First-principles data

Within r²SCAN, Cu at the Σ9 (221)[1-10] symmetric tilt grain boundary in fcc Ir (one solute atom per 0.89 nm²) (remark: this method missed its lab check) is found to have a solute binding energy at the most stable site relative to a substitutional site in bulk Ir, negative if bound of -0.21 eV.

Within HSE06-D3(BJ)//r2SCAN+rVV10, the reaction Zn* + 2 F* + 2 pyridine(g) → Zn vacancy + ZnF2(py)2(g) (py = pyridine) at a top Zn atom (originally bonded to 5 F) on ZnF2 (110) (1.65 nm² cell) (remark: not checked against measurements) is found to have an energy change of the overall reaction per etched atom of 1.55 eV.

Within optB88-vdW//rev-vdW-DF2, CH3C(C)CC(CH2)CH2 adsorbed on the Ru (10-15) facet (remark: the same calculation in rev-vdW-DF2 missed its lab check) is found to have a formation energy relative to CH4(g) and H2(g) of 5.44 eV.

Within CCSD(T)//ωB97X-D3(BJ), e + COS → O + CS+ + 2e (dissociative ionization, gas phase) (remark: not checked against measurements) is found to have a 0 K thermochemical threshold energy of 18.15 eV.